{"formula": "electron-impact ion-pair formation from gas-phase MoH₂F₃ giving rearranged MoH₂F₂⁺ and F⁻", "xc": "r2SCAN-D4//ωB97X-D3(BJ)", "remark": "not checked against measurements", "Eth (thermochemical, 0 K) [eV]": 10.28}
{"formula": "unsupported 4-cation-layer (101) slab cleaved from ferroelectric o-HfO₂ (Pca21)", "case": "polar axis c, bare", "xc": "r2SCAN+rVV10", "remark": "not checked against measurements", "polar displacement at the film centre normalised to bulk, projected on the bulk polarisation direction [%]": 50, "magnitude of the in-plane cation–anion polar displacement at the film center [angstrom]": 0.187, "mid-film polar displacement δz (cations relative to anions, z toward the positive face) [angstrom]": 0.021}
{"formula": "B1-phase GaN with Lu occupying 41.7% of cation sites", "case": "stress-free, one quasi-random Ga28Lu20N48 cell", "xc": "HSE06 on r2SCAN+rVV10 geometries", "remark": "not checked against measurements", "VBM position with the wurtzite VBM as zero, anion-aligned [eV]": 0.75, "ΔCBM vs. wurtzite, anion alignment [eV]": 0.11}
{"formula": "anti-CdI2-type OTi₂", "sg": "P-3m1", "xc": "r2SCAN+rVV10//rev-vdW-DF2", "remark": "not checked against measurements", "formation energy [eV per atom]": -2.0}
{"formula": "gas-phase dissociative ionization e⁻ + Fe(dmbd)(CO)2 → Fe(CO)2⁺ + dmbd + 2 e⁻", "case": "dmbd: 2,3-dimethylbutadiene", "xc": "B2GP-PLYP-D3(BJ)//ωB97X-D3(BJ)", "remark": "not checked against measurements; a ground state's spin is unsure; spin-contaminated", "Eth (thermochemical, 0 K) [eV]": 8.37}
{"formula": "N substitutional at the Se site of freestanding single-layer 1T-SnSe₂", "xc": "r2SCAN+rVV10", "stable charge state at midgap Fermi level [e]": 0.00}
{"formula": "wurtzite ZnO with Na on 4.17% of the cation sites and Sc on 4.17% of the cation sites", "case": "stress-free, one quasi-random Zn44Na2Sc2O48 cell", "xc": "GGA-PBEsol", "remark": "not checked against measurements", "open-circuit LA velocity along c, vL^D [km/s]": 6.19}
{"formula": "β-Ga₂O₃", "case": "point defect Nᵢ, net spin 0 μB at charge +3 and 1 μB at charge +2, in a metastable form at charge +3", "xc": "HISS", "remark": "the same atoms are lower as another defect; the host also self-traps holes; such values missed their lab check", "vertical optical ionization energy, hole to the valence band, initial charge state +3 [eV]": 3.48}
{"formula": "zirconium molybdenum silicide ZrMoSi", "sg": "Pnma", "case": "r2SCAN structure, axes b < a < c", "xc": "r²SCAN", "ballistic conductance per unit area across the (001) plane [×10¹⁵ S/m²]": 0.354, "ballistic conductance per unit area across the (100) plane [×10¹⁵ S/m²]": 0.396, "ballistic conductance per unit area across the (010) plane [×10¹⁵ S/m²]": 0.307, "ballistic conductance per unit area across the (110) plane [×10¹⁵ S/m²]": 0.322, "ballistic conductance per unit area across the (101) plane [×10¹⁵ S/m²]": 0.376, "ballistic conductance per unit area across the (011) plane [×10¹⁵ S/m²]": 0.307}
{"formula": "Mo substituting for one W atom at a depth of 1.2 Å in Si-terminated tetragonal WSi₂(112)", "xc": "rev-vdW-DF2", "Mo height above the topmost atoms of the clean surface [angstrom]": -1.21, "Mo displacement from the ideal lattice site [angstrom]": 0.00, "Mo–Si nearest-neighbour distance [angstrom]": 2.52, "net Bader charge of Mo [e]": 0.15, "max. host atom displacement [angstrom]": 0.17}
{"formula": "gas-phase dissociative ionization e⁻ + TeMeBr → TeMe + Br⁺ + 2 e⁻", "xc": "CCSD(T)//ωB97X-D3(BJ)", "remark": "not checked against measurements", "Eth (thermochemical, 0 K) [eV]": 13.79}
{"formula": "the reaction RhCl(PF3)2(g) + 1/2 H2O2(g) → Rh(s) + 2 PF3(g) + 1/2 O2(g) + HCl(g)", "xc": "ωB97M(2) with measured sublimation enthalpies", "remark": "the same calculation in ωB97M-V missed its lab check", "ΔHr at 298 K [eV]": 0.44}
{"formula": "Ru-Al compound Ru₂Al₃", "sg": "I4/mmm", "case": "point defect Fᵢ, under 1 bar of F2, if no compound forms", "xc": "RPBE on rescaled r2SCAN geometries", "remark": "not checked against measurements", "base-10 logarithm of the solid solubility of fluorine at 100 °C in atoms per matrix atom": -5.4, "base-10 logarithm of the solid solubility of fluorine at 400 °C in atoms per matrix atom": -4.6, "base-10 logarithm of the solid solubility of fluorine at 800 °C in atoms per matrix atom": -4.2}
{"formula": "CF₃CCHF⁻ + F fragmentation pathway of electron attachment to an isolated CF₃CF=CHF molecule", "case": "parent molecule: (Z)-1,2,3,3,3-pentafluoropropene", "xc": "PBE0-D3(BJ)//ωB97X-D3(BJ)", "remark": "not checked against measurements", "Eth (thermochemical, 0 K) [eV]": 2.62}
{"formula": "Ca-Ag compound CaAg₂", "sg": "Imma", "case": "r2SCAN structure, axes a < b < c", "xc": "r2SCAN with spin–orbit coupling", "average carrier speed at the Fermi level [×10⁵ m/s]": 8.50}
{"formula": "one added water molecule (whole or as two hydroxyls) in amorphous InGaZnO4 of low density (5.24 g/cm³)", "case": "charge 0, as two hydroxyls, with O bonded to Zn at 2.10 Å, Zn at 2.25 Å, In at 2.26 Å, and O bonded to Ga at 1.93 Å, Zn at 1.95 Å", "xc": "r²SCAN", "remark": "a learned potential made the glass", "highest harmonic wavenumber of the defect with the host atoms frozen [1/cm]": 3748, "avg. Bader charge per atom of that O [e]": -1.26}
{"formula": "slab of GaN with Si₃N₄-covered polar faces", "case": "N atom (bonded to 1 H at 1.03 Å, 2 Si at 1.83 to 1.88 Å and 1 Ga at 1.99 Å; 3.0 Å from the defect's centre; 1.0 Å into the amorphous Si3N4 from the interface at the Ga face (0001) of GaN) at an N vacancy (charge -1; 3.7 Å into the amorphous Si3N4 from the interface at the Ga face (0001) of GaN) in a stack", "xc": "HSE06 ΔSCF", "remark": "atoms' shifts narrowly missed their lab check; one small model of the interface; includes a wider rearrangement of the stack; atoms move off their sites", "N 1s core-level shift relative to the same atom in the defect-free structure [eV]": -0.55}
{"formula": "clean (110) surface of molybdenum", "case": "MoCl5 adsorbed on a full inhibitor layer of 1-hexyne (bound by BuCCH → C6H9* + ½ H2; 5.9 per nm²), 1.54 nm² cell", "xc": "transition-state theory on optB88-vdW//r2SCAN+rVV10", "remark": "not checked against measurements; the adsorbed precursor is ionized, so this holds only at about one per cell; with estimated vibrations", "activation energy of non-dissociative desorption at 400 °C (Arrhenius) [eV]": 1.00, "lg(k_des/s⁻¹), molecular desorption, T = 250 °C": 7.1, "lg(k_des/s⁻¹), molecular desorption, T = 400 °C": 9.3, "lg(k_des/s⁻¹), molecular desorption, T = 550 °C": 10.7}
{"formula": "polar orthorhombic (Pca21) HfO2 with In on 6.25% of the cation sites and compensating vacancies on 1.56% of the O sites", "case": "(001) film at -2% biaxial strain, one quasi-random Hf30In2O63 cell, single domain, axis 1 the long one and 3 along the polarization as counted from fluorite", "xc": "GGA-PBEsol", "remark": "not checked against measurements", "elastic tensor component C11 [GPa]": 436, "elastic tensor component C22 [GPa]": 396, "elastic tensor component C33 [GPa]": 419, "elastic tensor component C23 [GPa]": 152, "elastic tensor component C13 [GPa]": 144, "elastic tensor component C12 [GPa]": 196}
{"formula": "the reaction MoH2Cp2(g) + 7 SiHCl3(g) → MoSi2(s) + 5 SiCl4(g) + 5 C2H2(g) + 4 H2(g) + HCl(g)", "xc": "CCSD(T) with measured sublimation enthalpies and rev-vdW-DF2's formation energy of the solid", "ΔHr at 298 K [eV]": 8.13}
{"formula": "dissociation of [SeO₂(OH)]⁻ into [SeO₃]²⁻ and H⁺ in water", "xc": "ωB97M-V/SMD//B3LYP-D4 with no outer waters and a literature proton hydration energy", "remark": "this method missed its lab check; the method's mean absolute error on like measurements is 4.1 log units", "pKa value at 25 °C": 14.4, "standard molar Gibbs energy of reaction at 25 °C [kJ/mol]": 82.0}
{"formula": "polar orthorhombic (Pca21) ZrO2 with uncompensated vacancies on 1.56% of the O sites", "case": "(001) film at 0% biaxial strain, Zr32O63 cell, single domain, axis 1 the long one and 3 along the polarization as counted from fluorite", "xc": "LDA", "remark": "not checked against measurements", "piezoelectric stress constant e33 [C/m²]": -1.99, "piezoelectric stress constant e31 [C/m²]": -1.14, "piezoelectric stress constant e32 [C/m²]": -1.70, "piezoelectric stress constant e15 [C/m²]": -0.17, "piezoelectric stress constant e24 [C/m²]": 0.76}
{"formula": "wurtzite Al₀.₈₃Sc₀.₁₇N with 12.5% In on the cation sublattice", "case": "stress-free, one quasi-random Al34Sc8In6N48 cell", "xc": "GGA-PBEsol", "remark": "the same calculation in HSE06 missed its lab check", "calculated band gap Eg (counting any defect levels) [eV]": 2.9}
{"formula": "Cu2O(100) with 5.6 bridging OH per nm² (a model of copper's native oxide)", "case": "reaction Hf(NMe2)4 → Hf(NMe2)3* + NMe2* (Hf(NMe2)4 = tetrakis(dimethylamido)hafnium) at a full inhibitor layer of aniline (bound by aniline + OH* → C6H6N* + H2O; 4.2 per nm²), less one molecule per cell,, 1.43 nm² cell, gas at 10 Pa", "xc": "transition-state theory on rev-vdW-DF2//r2SCAN+rVV10", "remark": "not checked against measurements; from a constrained structure, not a true saddle; the top may be a constrained point on the way into the layer; with estimated vibrations", "log10(k/s⁻¹) from the adsorbed state at 250 °C": -13.8}
{"formula": "ThCr2Si2-type Pd₂Sb₂Sr", "case": "r2SCAN structure", "xc": "r²SCAN", "ballistic conductance per unit area across the (001) plane [×10¹⁵ S/m²]": 0.570, "ballistic conductance per unit area across the (100) plane [×10¹⁵ S/m²]": 0.438, "ballistic conductance per unit area across the (110) plane [×10¹⁵ S/m²]": 0.430, "ballistic conductance per unit area across the (101) plane [×10¹⁵ S/m²]": 0.463, "ballistic conductance per unit area across the (111) plane [×10¹⁵ S/m²]": 0.445}
{"formula": "gas-phase dissociative ionization e⁻ + TaCl(NMe2) → Ta(NMe2) + Cl⁺ + 2 e⁻", "xc": "PBE0-D3(BJ)//ωB97X-D3(BJ)", "remark": "not checked against measurements; a ground state's spin is unsure", "Eth (thermochemical, 0 K) [eV]": 18.03}
{"formula": "OH on CoSi(100) with mixed Co/Si termination", "case": "1.17 nm² cell", "xc": "r2SCAN+rVV10//rev-vdW-DF2", "remark": "not checked against measurements; the surface itself rearranges; the energy of spin polarization is rev-vdW-DF2's; the slab's lower magnetic state isn't used", "mean formation energy per adsorbate at 6.8 per nm², against H₂O(g) and H₂(g) [eV]": -0.81}
{"formula": "aqueous cleavage of the Si-O bond of Si(OSi(OH)3)2(OH)-OSi(OH)3 (a cluster model of SiO2) by F⁻", "case": "3 further explicit waters, etchant at 1 mol/L, associative path", "xc": "B3LYP-D4/C-PCM", "remark": "this method missed its lab check", "ΔG at 25 °C from the lower to the upper of the two points defining the ωB97M-V barrier [kJ/mol]": 69.0}
{"formula": "gas-phase dissociative electron attachment e⁻ + Nb(OEt) → Nb⁻ + OEt", "xc": "CCSD(T)//ωB97X-D3(BJ)", "remark": "not checked against measurements; an atom's spin-orbit lowering may be too small; a structure keeps a stray imaginary mode", "Eth (thermochemical, 0 K) [eV]": 3.47}
{"formula": "atomic Cl adsorbed on GaN(0001), with three F for every four top Ga atoms", "case": "coverage 0.95 per nm²", "xc": "r2SCAN+rVV10", "remark": "a self-trapped state could be lower; the gap nearly closes, so it's sensitive to the cell and method; the slab has an unscreened polarization field; a bond of the surface opens", "shortest Cl_ads–Ga_surf bond distance [angstrom]": 2.45}
{"formula": "S in place of one Pd atom in the top plane of the Pd(111) surface", "xc": "rev-vdW-DF2", "S height above the topmost atoms of the clean surface [angstrom]": -0.08, "S displacement from the ideal lattice site [angstrom]": 0.75, "S–Pd nearest-neighbour distance [angstrom]": 2.27, "net Bader charge of S [e]": -0.19, "max. host atom displacement [angstrom]": 0.26}
{"formula": "two-atom system of uncharged Ar and Rh in free space", "case": "lowest electronic state found", "xc": "scalar-relativistic r2SCAN", "energy gap between the two lowest electronic configurations found at 0.25 Å [eV]": 0.05, "energy gap between the two lowest electronic configurations found at 0.3 Å [eV]": 0.03, "energy gap between the two lowest electronic configurations found at 0.35 Å [eV]": 0.32, "energy gap between the two lowest electronic configurations found at 1 Å [eV]": 0.80, "energy gap between the two lowest electronic configurations found at 1.2 Å [eV]": 0.43, "energy gap between the two lowest electronic configurations found at 1.3 Å [eV]": 0.58}